formula; symmetry; method; result; observed
LiWCl6; R3; r2SCAN meta-GGA; "ρ 3.35 g/cm^3; energy relative to competing phases 0 meV atom⁻¹; cohesive energy E_c 3.47 eV per atom"; -
Y2CoRu3; R-3m; r²SCAN+rVV10; "ρ 8.81 g/cm^3; energy relative to competing phases 11 meV atom⁻¹; cohesive energy E_c 5.88 eV per atom; Fermi-level density of states 0.66 per eV per atom"; -
Ba2MgC6O6N6; R-3; r2SCAN meta-GGA; "ρ 3.83 g/cm^3; energy relative to competing phases 3 meV atom⁻¹; cohesive energy E_c 5.94 eV per atom"; -
Ba6Cd2In; Fmmm; r2SCAN meta-GGA; "ρ 4.50 g/cm^3; energy relative to competing phases 6 meV atom⁻¹; cohesive energy E_c 2.18 eV per atom; Fermi-level density of states 0.83 per eV per atom"; -
K2CuP4O12; P21/c; r2SCAN meta-GGA; "ρ 2.51 g/cm^3; energy relative to competing phases 33 meV atom⁻¹; cohesive energy E_c 5.00 eV per atom"; K2CuP4O12 (Cc): density = 2.91 g/cm³ (single crystal, X-ray diffraction)
Pd2S3; Pmmn; vdW-DF-cx; "ρ 4.89 g/cm^3; energy relative to competing phases 69 meV atom⁻¹"; -
Ca3Ga3NbSi2O14; P321; r2SCAN meta-GGA; "ρ 4.12 g/cm^3; energy relative to competing phases 11 meV atom⁻¹; cohesive energy E_c 5.90 eV per atom"; density = 4.15 g/cm³ (langasite type, single crystal, 298 K)
delafossite copper indium oxide; R-3m; r2SCAN meta-GGA; "ρ 6.39 g/cm^3; energy relative to competing phases 21 meV atom⁻¹; cohesive energy E_c 4.32 eV per atom"; -
iron diantimonide; Pnnm; r²SCAN+rVV10; "ρ 7.99 g/cm^3; cohesive energy E_c 3.43 eV per atom; Fermi-level density of states 0.384 per eV per atom"; density = 8.154 g/cm³ (loellingite, 298 K)
La2FeC; Immm; r²SCAN+rVV10; "ρ 5.65 g/cm^3; energy relative to competing phases 24 meV atom⁻¹; cohesive energy E_c 5.41 eV per atom; Fermi-level density of states 0.56 per eV per atom"; -
Cs8Hg7NiH8F48; Cm; r2SCAN meta-GGA; "ρ 4.88 g/cm^3; energy relative to competing phases 7 meV atom⁻¹; cohesive energy E_c 2.78 eV per atom"; -
Hg27TeS26; F-43m; HSEsol; "ρ 7.74 g/cm^3; energy relative to competing phases 6 meV atom⁻¹"; -
Li16Tl15CuZn16S32; P1; r²SCANh; ρ 5.26 g/cm^3; -
NaCl-type thorium monoselenide; -; r2SCAN meta-GGA; "ρ 9.84 g/cm^3; energy relative to competing phases 8 meV atom⁻¹; cohesive energy E_c 5.95 eV per atom; Fermi-level density of states 0.72 per eV per atom"; density = 10.2 g/cm³ (NaCl type, X-ray density, X-ray diffraction)
half-Heusler ScNiBi; F-43m; r²SCAN+rVV10; "ρ 8.77 g/cm^3; energy relative to competing phases -136 meV atom⁻¹; cohesive energy E_c 4.58 eV per atom"; -
magnesium tetraphosphide; P21/c; r²SCAN+rVV10; "ρ 2.52 g/cm^3; energy relative to competing phases -111 meV atom⁻¹; cohesive energy E_c 3.60 eV per atom"; density = 2.56 g/cm³ (CdP4 type, powder, directly measured density)
double perovskite bismuth nickel manganese oxide; P21/c; r²SCAN+U; "ρ 8.99 g/cm^3; energy relative to competing phases 19 meV atom⁻¹"; -
TiNbAs; Pnma; r2SCAN meta-GGA; "ρ 7.15 g/cm^3; energy relative to competing phases -12 meV atom⁻¹; cohesive energy E_c 5.46 eV per atom; Fermi-level density of states 0.49 per eV per atom"; -
BaAl2Sb2O7; R32; r2SCAN meta-GGA; "ρ 4.39 g/cm^3; energy relative to competing phases 2 meV atom⁻¹; cohesive energy E_c 5.40 eV per atom"; -
Ca3PtSb2; Pnma; r²SCAN+rVV10; "ρ 5.66 g/cm^3; energy relative to competing phases 6 meV atom⁻¹; cohesive energy E_c 4.21 eV per atom"; -
Cs3GaO3; C2/m; r2SCAN meta-GGA; "ρ 5.24 g/cm^3; energy relative to competing phases -84 meV atom⁻¹; cohesive energy E_c 3.60 eV per atom"; -
MnCo3Ge2; Pmma; r2SCAN meta-GGA; "ρ 8.67 g/cm^3; energy relative to competing phases 182 meV atom⁻¹; cohesive energy E_c 4.23 eV per atom; Fermi-level density of states 0.47 per eV per atom"; -
Pr2VSbO8; I-4m2; r2SCAN meta-GGA; "ρ 5.17 g/cm^3; energy relative to competing phases 77 meV atom⁻¹"; -
HoZn16Hf7O32; C2/m; r²SCANh; "ρ 6.88 g/cm^3; energy relative to competing phases 99 meV atom⁻¹"; -
MnHf7O16; P1; r²SCAN0; "ρ 9.66 g/cm^3; energy relative to competing phases 46 meV atom⁻¹"; -
Cu2InO4; I41/a; r²SCAN+rVV10; "ρ 7.11 g/cm^3; energy relative to competing phases -11 meV atom⁻¹; cohesive energy E_c 4.35 eV per atom"; -
BaLu2O4; Pnma; r2SCAN meta-GGA; "ρ 8.79 g/cm^3; energy relative to competing phases -5 meV atom⁻¹; cohesive energy E_c 6.69 eV per atom"; -
Ba2Ir2Sn; C2/c; r2SCAN meta-GGA; "ρ 9.55 g/cm^3; energy relative to competing phases 98 meV atom⁻¹; cohesive energy E_c 4.77 eV per atom; Fermi-level density of states 0.21 per eV per atom"; -
M-gadolinium tantalate; -; r2SCAN meta-GGA; "ρ 8.81 g/cm^3; energy relative to competing phases -58 meV atom⁻¹; cohesive energy E_c 7.40 eV per atom"; -
Y16SnC7S8; P-1; HSE06 hybrid DFT; "ρ 4.94 g/cm^3; energy relative to competing phases 85 meV atom⁻¹"; -
NaPrSe2; R-3m; r²SCAN+rVV10; "ρ 4.89 g/cm^3; energy relative to competing phases -64 meV atom⁻¹"; -
Y4Sb2O; I4/mmm; r2SCAN meta-GGA; "ρ 5.97 g/cm^3; energy relative to competing phases 122 meV atom⁻¹; cohesive energy E_c 5.12 eV per atom; Fermi-level density of states 0.41 per eV per atom"; -